First-principles data

## oxygen vacancy near the SiO₂/GaN(1-100) interface, site in the amorphous SiO₂ film, 3.5 Å off interface 2, CN = 2 (Si)
HSE06 hybrid DFT results
remark: one site in one model; shallow levels aren't counted
lowest-energy charge state with the Fermi level at the GaN valence band edge: 2 e
charge state with the lowest formation energy for E_F at the CBM of GaN: 0.00 e

## an N vacancy near the interface of pseudomorphic Al0.5Ga0.5N on GaN(0001), 6.2 Å into the GaN from interface 2, the N face, (000-1), of GaN against Al0.5Ga0.5N, at a site bonded to 4 Ga
TASK results
remark: one site in one model; shallow levels aren't counted
lowest-energy charge state with the Fermi level at the GaN valence band edge: 1 e
charge state with the lowest formation energy for E_F at the CBM of GaN: -1 e

## an N vacancy with added H near the interface of pseudomorphic Al0.25Ga0.75N on GaN(0001), 1.6 Å into the GaN from interface 1, the Ga face, (0001), of GaN against Al0.25Ga0.75N
r2SCAN meta-GGA results
remark: one site in one model; shallow levels aren't counted; the passivant doesn't stay bonded at the defect
lowest-energy charge state with the Fermi level at the GaN valence band edge: 2 e
charge state with the lowest formation energy for E_F at the CBM of GaN: 0.00 e

## Ga dangling bond (backed by three N) with Ge in place of the Ga near the interface of Al2SiO5 on GaN(0001), d = 0.8 Å into GaN, interface 1: Ga-polar GaN(0001)/Al₂SiO₅
TASK results
remark: one site in one model; shallow levels aren't counted
lowest-energy charge state with the Fermi level at the GaN valence band edge: 2 e
charge state with the lowest formation energy for E_F at the CBM of GaN: 0.00 e

## oxygen vacancy near the HfO₂/GaN(0001) interface, amorphous HfO₂ on GaN(0001) (Ga face), interface no. 1, 2.5 Å from the interface into the HfO₂, site with 3 Hf nearest neighbours
TASK results
remark: one site in one model; shallow levels aren't counted; the defect moves or rebonds away from this site; a lower structure may be missing
lowest-energy charge state with the Fermi level at the GaN valence band edge: 2 e
charge state with the lowest formation energy for E_F at the CBM of GaN: 0.00 e

## oxygen vacancy near the Al₂O₃/GaN(0001) interface, amorphous Al₂O₃ on GaN(000-1) (N face), interface no. 2, 2.9 Å from the interface into the Al₂O₃, site with 3 Al nearest neighbours
HSE06 hybrid DFT results
remark: one site in one model; shallow levels aren't counted; includes a wider rearrangement of the stack; a lower structure may be missing
lowest-energy charge state with the Fermi level at the GaN valence band edge: 2 e
charge state with the lowest formation energy for E_F at the CBM of GaN: 0.00 e

## near-interface Si dangling bond backed by three N, Si₃N₄ on the polar faces of GaN, 5.1 Å into amorphous Si₃N₄ from interface 2 (N face, (000-1), of GaN)
HISS results
remark: one site in one model; shallow levels aren't counted
lowest-energy charge state with the Fermi level at the GaN valence band edge: 1 e
charge state with the lowest formation energy for E_F at the CBM of GaN: -1 e